DFT results

Formula	Symmetry	System	Theory	Remark	Result
InGa4AlP4Sb2	Cm	-	r2SCAN meta-GGA	-	heat of formation -0.33 eV/atom
Ga<sub>3</sub>Pd<sub>2</sub>RhMg<sub>3</sub>	P-62m	Sn-for-Mg substitution, 1 of 9 replaced	AM05	-	electronic density of states near the Fermi level (within about 0.4 eV) 0.389 states/eV per atom
RuN2	Pnnm	W substituting for Ru, 1 in 8	DFT (PBEsol)	-	substitution energy -0.56 eV
ordered W<sub>0.75</sub>Mo<sub>0.25</sub>S<sub>0.5</sub>Se<sub>1.5</sub>	Cm	neutral S antisite on the W site (next to 6 Se), 24 atoms per supercell	HSE06+D3(BJ)	doubtful	net spin magnetization integrated over the cell 0.500 μB; largest on-site spin moment 0.233 μB
SnRh<sub>8</sub>	I4/mmm	(1 0 0)-oriented surface, 8.1-Å-thick slab	optPBE-vdW	-	work function 4.66 eV
As<sub>2</sub>OS<sub>2</sub>	P1	sheet, layer number N = 1	GW (G₀W₀@PBEsol)	-	calculated smallest direct gap 3.836 eV
Cu<sub>4</sub>Pd<sub>4</sub>Mn	I4/mmm	(1 0 0)-oriented surface, 7.9-Å-thick slab	HISS	-	work function 4.63 eV
CaRh3Ge2	P6/mmm	-	r2SCAN meta-GGA	-	elastic stiffness coefficient c<sub>44</sub> 83.97 GPa; Poisson's ratio from the Hill-averaged bulk and shear moduli 0.271; longitudinal wave velocity of the polycrystalline aggregate 5.693 km s⁻¹; polycrystalline shear wave velocity 3.193 km s⁻¹; elastic Debye temperature θ<sub>D</sub> 411.2 K
CuCa<sub>3</sub>	P4/mmm	Zr-for-Ca substitution (12-fold site), 1 of 24 replaced	r2SCAN meta-GGA	-	electronic density of states near the Fermi level (within about 0.4 eV) 0.959 states/eV per atom
Al<sub>4</sub>Rh<sub>2</sub>CoMn	I4mm	-	SOGGA	-	calculated E<sub>g</sub> 0.00 eV
Bi<sub>3</sub>La<sub>7</sub>N<sub>2</sub>	I4/mmm	In-for-Bi substitution (9-fold site), 1 of 6 replaced	r2SCAN-L	-	electronic density of states near the Fermi level (within about 0.4 eV) 0.784 states/eV per atom
HfNi3Zn2	P-3m1	In substituting for Zn (next to 3 Hf, 8 Ni and 3 Zn), 1 in 12	HSE12s	-	electronic density of states near the Fermi level (within about 0.4 eV) 0.432 states/eV per atom